Within LDA, Sc-doped rocksalt GaN with 4.17% of the cation sites substituted (relaxed lattice parameters and positions (zero stress), one Ga$_{46}$Sc$_{2}$N$_{48}$ SQS, no configurational averaging) (remark: the same calculation in r2SCAN+rVV10 missed its lab check) is found to have an energy difference from the wurtzite phase, E − E$_{wurtzite}$ of 797.4 meV per formula unit.
One triplet O2 molecule in carbon-bridged OSG (SiCOH) with bridging CH$_{2}$:O = 1:3 (model Si$_{32}$C$_{16}$O$_{48}$H$_{32}$) (at the bottleneck of one cell, ring of 7 Si, 1 C and 6 O atoms, centered 2.02 Å from the nearest atom of the unperturbed glass, shortest contact O–H 2.19 Å) was studied in PBE0-D3(BJ) on r²SCAN+rVV10 geometries (remark: not checked against measurements; the glass is a bond-switching model; the search can miss sites where the gas takes an electron or reacts), where its gas permeation barrier, taken as the maximum insertion energy along the easiest path through the glass with respect to the free gas equals 0.94 eV and its diffusion energy barrier ΔE$_{diff}$ (top of the easiest pathway through the glass, with the lowest-energy site as zero) equals 1.16 eV.
the gas-phase dissociative electron attachment e⁻ + SiF3(NEtMe) → SiF2(NEtMe)⁻ + F was studied in ωB97M-V//ωB97X-D3(BJ) (remark: not checked against measurements), where its thermodynamic threshold (T = 0 K) equals 5.11 eV.
Within transition-state theory on HSE06-D3(BJ)//r²SCAN+rVV10, HfCl4 adsorbed on a full inhibitor layer of (dimethylamino)trimethylsilane (bound by SiMe3(NMe2) + H* → SiC3H9* + C2H7N; 2.7 per nm²) on amorphous MoO$_{3}$ surface bearing 4.1 OH groups per square nanometer, a model of the native oxide on Mo metal (lateral cell area: 1.46 nm²) (remark: not checked against measurements; one patch of a glass that a learned potential made; with estimated vibrations) is found to have an Arrhenius E$_{a}$ for molecular desorption at 250 °C of 0.94 eV, a lg(k$_{des}$/s⁻¹), molecular desorption, T = 150 °C of 6.6, a lg(k$_{des}$/s⁻¹), molecular desorption, T = 250 °C of 8.8 and a lg(k$_{des}$/s⁻¹), molecular desorption, T = 350 °C of 10.2.
the intermediate in the aqueous cleavage of the Hf-O bond of Hf(OH)3-OY(OH)2(H2O) (a cluster model of doped or mixed HfO2) by HF (3 further explicit waters, etchant at 1 mol/L, a path on which the metal first binds the new group; at this point: with the bond whole and a new group other than water on the metal) was studied in B3LYP-D4/C-PCM, where its Hf–O distance to the leaving group equals 2.212 angstrom, its new Hf–F bond length equals 2.034 angstrom and its angle between the newly formed bond and the leaving-group bond equals 88 °.
Within r²SCAN+rVV10, the etch step XeF2(g) → F (on 3 Ti) + XeF (near the surface, with no covalent bond to it) (XeF2 breaking its Xe-F bond) on bare TiN(111), ending in Ti (lateral cell area of 0.93 nm²) (remark: not checked against measurements; no saddle was found; r2SCAN+rVV10's magnetism here may be an artefact) is found to have a reaction barrier with respect to the path's starting point of 0.00 eV.
A copper-on-boron substitution in boron nitride (BN) in F-43m (charge -2, atom: N with 3 B at 1.48 Å and 1 Cu at 1.83 Å, 1.8 Å from the defect) was studied in HSE06 ΔSCF on r²SCAN geometries (remark: such values missed their lab check), where its E$_{B}$(N 1s) − E$_{B}$(N 1s, perfect crystal) equals -2.89 eV.
A Ga atom (neighbours O at 1.85, 1.87, 1.88 and 1.95 Å; nearest metal Ga at 2.93 Å; 5.34 Å from the defect) at an O vacancy (charge +1; the missing O was bonded to 3 Ga; nearest metals Ga at 1.8 Å, Ga at 2.4 Å, Ga at 2.8 Å, Ga at 2.9 Å and Ga at 3.1 Å) in amorphous In-Ga-Zn-O (In:Ga:Zn = 1:4:1) was studied in r2SCAN (remark: not checked against measurements; a learned potential made the glass; this method's Ga and In couplings were 30 to 70% too small in two measured radicals; the isotropic part lacks core polarization; this form is never the stable one in HSE06), where its ⁶⁹Ga Fermi-contact hyperfine constant equals 54.8 MHz, its ⁶⁹Ga hyperfine tensor eigenvalue closest to zero equals 53.1 MHz, its principal ⁶⁹Ga HFCC (middle in magnitude) equals 53.3 MHz and its principal value of A(⁶⁹Ga) with the largest magnitude equals 58.0 MHz.
Within CCSD(T)//ωB97X-D3(BJ), dissociative electron ionisation of an isolated BHF$_{2}$ molecule giving neutral BF$_{2}$, H⁺ and 2 outgoing electrons (remark: not checked against measurements) is found to have a thermodynamic threshold (T = 0 K) of 18.24 eV.
The intrinsic-type stacking fault on the (111) plane of cubic zinc sulphide in F-43m, no. 216 (periodic images 44 Å apart) was studied in HSE06 on r²SCAN geometries (remark: a shift away from the gap comes only from the repetition), where its calculated decrease in band gap equals -0.006 eV, its ΔE$_{VBM}$ (E$_{VBM}$ minus that of the perfect crystal) equals 0.005 eV and its E$_{CBM}$ − E$_{CBM}$(perfect crystal) equals 0.011 eV.
The etch step (*O)HfF3 + HCl(g) → *OH + HfClF3(g) (HCl breaking the last Hf-O back bond; once the site has reacted with 2 HF; Hf in place of the reacting Si atom; the site also has a dative bond to *OH) on (101)-oriented α-cristobalite SiO$_{2}$ with 4.9 single surface silanol groups per square nanometer (periodic slab with a lateral area of 1.63 nm²) was studied in r²SCAN+rVV10 (remark: the reference surface relaxed to a lower form), where its zero-point energy correction to the adsorption energy prior to reaction equals 0.08 eV and its zero-point contribution to ΔE$_{rxn}$ from separated reactants to separated products equals 0.09 eV.
Within HSE06, Zn on Mo's site in 2H-MoSe2 in P63/mmc is found to have a shortest Zn–Se separation, defect charge 0 of 2.57 angstrom, a distance of the Zn atom from the lattice site, charge 0 of 0.21 angstrom, a shortest Zn–Se separation, defect charge -1 of 2.56 angstrom, a distance of the Zn atom from the lattice site, charge -1 of 0.09 angstrom, a shortest Zn–Se separation, defect charge -2 of 2.56 angstrom and a distance of the Zn atom from the lattice site, charge -2 of 0.08 angstrom.
Within HSE06 on r²SCAN geometries, an O atom (bonded to 2 Ga and 1 Zn at 1.81 to 2.03 Å) in non-crystalline Ga-Zn oxide of metal composition Ga:Zn = 2:1 (defect-free, melt-quenched sample 1) (remark: such values missed their lab check; a learned potential made the glass) is found to have a ¹⁷O quadrupole coupling constant (C_Q) of 4.25 MHz.
Al(CH$_{3}$)$_{2}$ClF* → Al(CH$_{3}$)$_{2}$F* + Cl* on Al$_{3}$Ti(110) was studied in non-spin-polarized r²SCAN+rVV10//rev-vdW-DF2 in VASP (remark: the same calculation in rev-vdW-DF2 missed its lab check; these minima needn't be the lowest), where its intrinsic forward barrier from the minimum immediately before the transition state equals 0.145 eV and its reverse barrier from the local minimum just after the transition state equals 0.210 eV.
MoF$_{6}$ on a free-standing WSe$_{2}$ monolayer (adsorbed as the whole molecule, 0.66 per square nanometre) was studied in r²SCAN+rVV10 (remark: the gap nearly closes, so it's sensitive to the cell and method), where its shortest non-bonded adsorbate F to surface Se distance equals 3.28 angstrom and its largest adsorption-induced change in Mo-F bond length equals 0.017 angstrom.
Within r²SCAN+rVV10, Pca2₁ Hf$_{0.25}$Zr$_{0.75}$O$_{2}$ with 6.25% Ce on the cation sites (fully relaxed at zero stress, one Zr$_{23}$Hf$_{7}$Ce$_{2}$O$_{64}$ special quasirandom structure, uniform switching path that exchanges the polar and spacer layers) (remark: this method missed its lab check; another path to the same state is lower; real films switch at far lower fields) is found to have a forward intrinsic coercive field (maximum-slope estimate from the switching path) of 15.7 MV/cm and an intrinsic coercive field for backward switching, from the steepest slope of the energy path of 16.0 MV/cm.
Within PBE0-D3(BJ)//ωB97X-D3(BJ), dissociative electron ionisation of an isolated InHF$_{2}$ molecule giving neutral InHF, F⁺ and 2 outgoing electrons (remark: not checked against measurements) is found to have a thermodynamic threshold (T = 0 K) of 22.03 eV.
A surface Mo atom (bonded to H and 10 Mo, and to 2 C and Ru of the adsorbate; 0.3 Å above the adsorbate-free surface's top heavy atom) beside intact adsorbed RuCpEt(CO)2 on pristine Mo(110) (at a coverage of 0.89/nm²) was studied in RPBE ΔSCF on r²SCAN+rVV10 geometries (remark: its lab check passed, but had no case like this), where its Mo 3d5/2 core-level binding energy relative to E$_{F}$ (calibrated against one experimental peak) equals 228.10 eV and its Mo 3d5/2 chemical shift referenced to the substrate's own Mo 3d5/2 line equals 0.20 eV.
Within LC-ωPBE-D3(BJ)/SMD//B3LYP-D4, HF-mediated In–P bond scission in the InP model cluster In(OH)$_{2}$(H$_{2}$O)-PH$_{2}$ in water (extra explicit waters: 3, etchant: 1 M, path: new group binds to the metal first) (remark: this method missed its lab check; the metal has fewer neighbors than in many solids, so may react far more easily than its film; the metal may hold too few waters; ωB97M-V's barriers on metals are below measured ones) is found to have an effective activation Gibbs energy at 25 °C (maximum rise above the lowest preceding minimum, reactants and off-path minima included) of 65.4 kJ/mol and a log10 k (Eyring, per bond, k in s⁻¹, 25 °C, 1 M etchant) of 1.3.
The F–H complex ($\mathrm{F_{O}}$–$\mathrm{H_{i}}$) in alpha-aluminum oxide (lowest-energy configuration for each charge state) was studied in DD-r²SCAN (remark: the pair may not be bound; not checked against measurements), where its (0/2+) CTL above the VBM equals 6.04 eV, its ∂(ε(+2/0) − E$_{VBM}$)/∂P equals -4 meV/GPa and its pressure coefficient of E$_{C}$ − ε(+2/0) equals 54 meV/GPa.
a CuInP2S6-type monolayer of CuInP2S6 (at +2% biaxial strain, uniform polarization reversal at fixed lattice) was studied in r²SCAN+rVV10 (remark: not checked against measurements), where its switching barrier equals 276.98 meV per 10-atom cell.
Within PBEsol ΔSCF on r²SCAN geometries, the vacancy–H complex ($\mathrm{V_{N}}$–$\mathrm{H_{i}}$) in 2H-aluminum nitride (charge 0, atom: Al with 1 H at 1.64 Å and 3 N at 1.89 to 1.91 Å, 1.6 Å from the defect) (remark: such values missed their lab check, which had only other elements) is found to have an E$_{B}$(Al 2p) − E$_{B}$(Al 2p, perfect crystal) of 0.10 eV.
the cleavage by aqueous H$_{3}$PO$_{4}$ of the Si–N bond of Si(OH)$_{2}$-NH in cyclic Si(OH)$_{2}$NH(SiH$_{2}$NH)$_{2}$, a cluster model for silicon nitride (3 added explicit waters, c(etchant) = 1 mol/L, along the associative path) was studied in ωB97M-V/SMD//B3LYP-D4 (remark: this method missed its lab check), where its TS3 free energy vs. free reactants (Si-N bond rupture, 25 °C) equals 21.1 kJ/mol and its G(product complex) − G(separated reactants) at 25 °C equals -46.4 kJ/mol.
A Ga atom (bonded to 3 N at 1.98 to 2.01 Å and 1 Si at 2.52 Å; 0.0 Å from the defect's centre; 0.5 Å into the GaN from the interface at the Ga face (0001) of GaN) at a Ga dangling bond (backed by three N) (charge -1; 0.5 Å into the GaN from the interface at the Ga face (0001) of GaN) in a stack of Si$_{3}$N$_{4}$/GaN stack with interfaces on the polar GaN faces was studied in PBEsol ΔSCF on HSE06 geometries (remark: atoms' shifts narrowly missed their lab check; one small model of the interface; the defect has rebonded away from its first site), where its Ga 2p binding energy shift with respect to the same atom without the defect equals -0.41 eV, its ΔE$_{B}$^initial(Ga 2p) vs. the same atom without the defect equals -0.29 eV and its final-state component of the Ga 2p CLS vs. the same atom in the defect-free cell equals -0.12 eV.
the gas-phase reaction Ta(GeH3)Cl4 → TaCl4 + GeH3 was studied in a collision-limit estimate on ωB97M-V//PBE0-D3(BJ) (remark: not checked against measurements), where its common logarithm of an upper bound on the high-pressure-limit rate constant in s⁻¹ at 200 °C equals 0.0, its common logarithm of an upper bound on the high-pressure-limit rate constant in s⁻¹ at 300 °C equals 3.0 and its common logarithm of an upper bound on the high-pressure-limit rate constant in s⁻¹ at 400 °C equals 5.1.
Within rev-vdW-DF2 on r²SCAN+rVV10 geometries, one Pd atom on free-standing pristine monolayer WSe$_{2}$ in the 1H phase, under 4% biaxial tension (remark: not checked against measurements) is found to have a ΔE‡ for passage through the sheet, relative to the landing site of 2.22 eV.
Within RPBE, an isolated Mo adatom on Cu(111) with 25% Ga in the top layer (remark: the same calculation in r2SCAN+rVV10 missed its lab check on metal adatoms; the added element's arrangement is assumed) is found to have an E$_{b}$ of the adatom relative to the free atom (negative = bound) of -1.983 eV.
Within r2SCAN, an In atom (bonded to 5 O; to 6 O without the defect; 2.62 Å from the defect) at an O vacancy (charge 0; the missing O was bonded to 2 In and 2 Zn; nearest metals Zn at 1.6 Å, In at 2.0 Å, Zn at 2.2 Å, In at 2.6 Å and Zn at 2.7 Å) in non-crystalline In-Zn oxide of metal composition In:Zn = 1:3 (remark: such values missed their lab check, which had only other elements; a learned potential made the glass; it may ionize in a larger cell) is found to have a ¹¹⁵In NMR quadrupolar coupling parameter C_Q of 316 MHz and an electric-field-gradient (EFG) asymmetry η of 0.16.
Within r²SCAN+rVV10, a free-standing (101) slab of polar orthorhombic (Pca21) HfO$_{2}$ with 8 cation layers (polar axis c, in-plane lattice relaxed, with areas as cut, with 1 × (OH⁻ added on the positive face and H⁺ added on the negative face) per 36 Å² cell) (remark: not checked against measurements; rough, as the bare film leaves this phase) is found to have an E(products) − E(reactants) per pair of charges put on the faces when the bare slab takes up H$_{2}$O of -0.286 eV.
Within HSE06 on r²SCAN geometries, an O atom (bonded to 1 In and 3 Zn; 3.15 Å from the defect) at interstitial H (charge +1; as a hydroxyl; nearest metals Ga at 2.3 Å, Zn at 2.4 Å, Ga at 2.8 Å, In at 3.1 Å and Zn at 3.2 Å) in amorphous In-Ga-Zn-O (In:Ga:Zn = 4:2:3) (remark: such values missed their lab check; a learned potential made the glass; the sign means little, as η is near 1) is found to have a ¹⁷O quadrupole coupling constant (C_Q) of -1.84 MHz.
the gas-phase reaction PtMe2(tmeda) → PtMe(tmeda) + Me (tmeda: tetramethylethylenediamine) was studied in ωB97M(2)//PBE0-D3(BJ) (remark: not checked against measurements), where its bond strength as the dissociation enthalpy at T = 298 K equals 323.9 kJ/mol.
the gas-phase reaction Mo(OH)4 → Mo(OH)3 + OH was studied in CCSD(T)//PBE0-D3(BJ) (remark: not checked against measurements), where its bond strength as the dissociation enthalpy at T = 298 K equals 345.9 kJ/mol.